Task: estimate the r2SCAN result for ordered ScSe$_{0.8}$S$_{0.2}$ (R$\bar{3}$m).
Answer: ρ$_{calc}$ 4.80 g cm⁻³, formation energy with respect to competing phases 45 meV per atom, cohesive energy per atom 5.18 eV/atom and N(E$_F$) 0.63 per eV per atom

Task: estimate the r²SCAN+rVV10 result for Rb2HgSe2 (Ibam).
Answer: ρ$_{calc}$ 5.05 g cm⁻³, formation energy with respect to competing phases 8 meV per atom and cohesive energy per atom 2.56 eV/atom

Q: What does r²SCAN+rVV10 give for LiScSiO4 (Pnma)?
A: The ρ$_{calc}$ is 3.23 g cm⁻³, the formation energy with respect to competing phases is -16 meV per atom and the cohesive energy per atom is 6.40 eV/atom.

Q: What does r²SCAN+rVV10 give for GaO (Imm2)?
A: The ρ$_{calc}$ is 4.72 g cm⁻³, the formation energy with respect to competing phases is 45 meV per atom and the cohesive energy per atom is 4.69 eV/atom.